Crystal & Symmetry & lab value & Theory & Result \\
\hline
PbBiVO5 & C2/m & - & HSE06 hybrid DFT & calculated E$_g$ 3.69 eV \\
Ga$_2$CdS$_4$ & P$\bar{4}$2c, No. 112 & - & r2SCAN meta-GGA & formation energy from the elements -0.83 eV per atom \\
RbOH & Cmc2$_1$, No. 36 & RbOH (orthorhombic): formation enthalpy = -413 kJ/mol (298 K) & GGA-PBE & formation energy from the elements -1.28 eV per atom \\
Li5Cr2H13 & C2/m & - & r2SCAN meta-GGA & maximum local magnetic moment 0.85 Bohr magnetons; saturation magnetisation μ_0M_s 0.15 T \\
InPtLi & Fdd2, No. 43 & - & r2SCAN meta-GGA & cell volume per atom 16.1 Å³/atom \\
Y2Te3 & Immm & - & r2SCAN meta-GGA & formation energy from the elements -1.60 eV per atom \\
IrTa & Pnma, No. 62 & - & GGA-PBE & formation energy from the elements -0.57 eV per atom \\
IrRh$_5$RuB$_3$ & Cmc2$_1$, No. 36 & - & r2SCAN meta-GGA & calculated E$_g$ 0.00 eV \\